When V_Zn^× in Ag2ZnGeTeS3 (space group Cm) is calculated with r2SCAN+rVV10, the vacancy-induced Δμ_tot is 0.00 μB. When V_O^× in SrZn(CO3)2 (space group R-3) is calculated with DFT-r2SCAN, the vacancy-induced Δμ_tot is 0.00 μB.